DFT-r2SCAN gives YAu2GaAl (space group P4/nmm) a calculated E_gap of 0.0 eV.
DFT-r2SCAN predicts that Co2RhSi2 (space group P4/mbm) has a Re(ε) at 633 nm of 2.5 and an Im(ε) at 633 nm of 11.
DFT-r2SCAN predicts that La4PtAg2In (space group R-3m) has an ωp of 3.44 eV, a vF,rms of 4.32 ×10⁵ m/s, a resistivity–mean free path product (ρλ) of 19.0 ×10⁻¹⁶ Ω m², a smallest principal plasma frequency of 3.13 eV, an ωp,max of 3.58 eV and a ρλ along the most favorable axis of 17.4 ×10⁻¹⁶ Ω m².
r²SCAN+rVV10 shifted to the HSE06 gap gives C4H16Br6N2Sn (space group Pnnm) a refractive index along the a axis at 589 nm of 1.79, a b-axis refractive index at 589 nm of 1.81 and a refractive index along the c axis at 589 nm of 1.83.
r²SCAN+rVV10 gives Rb2HgSeBr6 (space group I4/mmm) a convex hull distance ΔE_hull of 77 meV per atom, a cohesive energy Ec of 2.38 eV per atom, a crystal density of 4.41 g cm⁻³ and a spin-orbit-corrected formation energy per atom of -0.975 eV per atom.
DFT-r2SCAN gives Ir2ZnB (space group P63/mmc) a CIELAB lightness L* of 83, a CIELAB a* of -5, a b* of 7 and a C*ab of 8.
r²SCAN+U gives Sr3Fe3NbSi2O14 (space group P321) an ab-plane hole mass of 7.0 m_0 and a mh* (∥ c) of 3.7 m_0.
r²SCAN+rVV10 gives KYGe2Cl8 (space group P-1) an electron effective mass m* of 1.30 m_0.
DFT-r2SCAN predicts that Sr3U4N9 (space group R3) has a V/N of 16 Å3/atom.
r²SCAN+rVV10 predicts that mercuric sulfide (space group Fddd) has a convex hull distance ΔE_hull of 206 meV per atom, a cohesive energy Ec of 1.94 eV per atom, a crystal density of 5.71 g cm⁻³ and a spin-orbit-corrected formation energy per atom of -0.045 eV per atom. Experiment gives HgS (phase not stated) a cohesive energy of 398.3 kJ/mol (298 K) and a density of 7.73 g/cm³. Experiment gives HgS (red (cinnabar), P3121) a formation enthalpy of -57.7 kJ/mol, or -0.299 eV/atom.
DFT-r2SCAN predicts that RhIrP6 (space group C2/m) has a rhodium 4d density of states at the Fermi energy per eV per rhodium atom of 0.022, an iridium 5d density of states at the Fermi energy per eV per iridium atom of 0.014 and a phosphorus 3p density of states at the Fermi energy per eV per phosphorus atom of 0.006.
DFT-r2SCAN predicts that PuRhIrGe2 (space group I-4m2) has an electron occupation of the 6d subshell per plutonium atom of 2.3, a plutonium 6d band centre (filled states only, Fermi level at zero) of -3.80 eV, an electron occupation of the 5f subshell per plutonium atom of 5.4, a plutonium 5f band centre (filled states only, Fermi level at zero) of -0.91 eV, an electron occupation of the 4d subshell per rhodium atom of 8.3 and a rhodium 4d band centre (filled states only, Fermi level at zero) of -3.12 eV.
DFT-r2SCAN gives Mo2Rh9Cu (space group P4/mmm) a mean Bader charge on molybdenum atoms of 1.07 e, a mean Bader charge on rhodium atoms of -0.26 e and a mean Bader charge on copper atoms of 0.22 e.
DFT-r2SCAN gives TiAuGa (space group Cmcm) a net magnetization of 0.0 Bohr magnetons per atom.
DFT-r2SCAN predicts that Cr2Ni5Rh5 (space group C2/m) has a dNN(Cr–Rh) of 2.52 angstrom, a dNN(Cr–Ni) of 2.56 angstrom, a distance between nearest nickel atoms of 2.58 angstrom and a dNN(Ni–Rh) of 2.58 angstrom.
DFT-r2SCAN predicts that Zr2CuZn3 (space group P63/mmc) has an electron occupation of the 4d subshell per zirconium atom of 3.5, a zirconium 4d band centre (filled states only, Fermi level at zero) of -1.57 eV, an electron occupation of the 3d subshell per copper atom of 9.7, a copper 3d band centre (filled states only, Fermi level at zero) of -3.17 eV, an electron occupation of the 3d subshell per zinc atom of 9.9 and a zinc 3d band centre (filled states only, Fermi level at zero) of -7.30 eV.